First-principles data

* W₃MoSe₄Te₄ (Cm, #8): PBE+D3(BJ) unit-cell parameter a 27.23 angstrom, cell length b 3.382 angstrom, unit cell dimension c 5.852 angstrom, mass per unit volume 9.291 g/cm³, ⟨dNN⟩ 2.595 angstrom, conventional unit cell angle β 102.2 °
* Mn4CoB2Si (I4/mcm): PBE cell volume per atom 10.1 A^3/atom
* W₃MoO₁₂ (Pmm2, #25), (001)-plane biaxial strain: -2.4%: RPBE computed direct gap Eg,dir 0.418 eV
* Pb₂SnS₂Se (Imm2, #44): PBEsol unit-cell parameter a 4.173 angstrom, cell length b 5.925 angstrom, unit cell dimension c 12.54 angstrom, mass per unit volume 7.241 g/cm³, ⟨dNN⟩ 2.916 angstrom, d_min(S–first shell) 2.875 angstrom
* MnFePd₆ (Fm3̄m, #225): PBE second-order elastic constant C44 91.76 GPa, maximum site-projected spin moment 3.952 μ_B, VRH Poisson's ratio 0.325, polycrystalline longitudinal sound velocity 4.853 km/s, aggregate shear-wave velocity VS 2.473 km/s, Debye temperature ΘD from the average sound velocity 335.3 K
* elemental selenium (Pmma, #51), (100)-plane biaxial strain: -1.2%: LDA electronic DOS in a window of about ±0.2 eV centered on the Fermi energy 0.462 states/eV per atom, strain energy 1.944 meV per atom, ⟨σ∥⟩ (tension positive) -0.996 GPa
* rock-salt tin(II) selenide, uniaxially strained by +1.5% along [001], zero transverse strain: r2SCAN strain energy 2.414 meV per atom, stress along the uniaxial loading direction (positive for tension) 1.840 GPa
* RhCu₅Al₆ (Pmmm, #47): r2SCAN E_form -0.38 eV/atom
* HfGeO4 (I41/a), +1.5% uniaxial strain along [110]: PBE min. optical phonon freq. at Γ (imag. as negative) 130.7 cm-1
* RbCuMnS₂ (I4̄m2, #119), (001)-plane biaxial strain: -1.5%: PBE unit-cell parameter a 3.940 angstrom, unit cell dimension c 13.99 angstrom, mass per unit volume 4.101 g/cm³, ⟨dNN⟩ 2.631 angstrom, d_min(S–first shell) 2.417 angstrom, longest S–neighbour distance in the first coordination sphere 2.417 angstrom
* In3AlO6 (R3), +2% biaxial strain in the (10-10) plane: PBE computed bandgap 1.76 eV
* wurtzite aluminum monophosphide (P6₃mc, #186): PBEsol bulk modulus 87 GPa; vs expt.: AlP (F-43m): bulk modulus = 95 GPa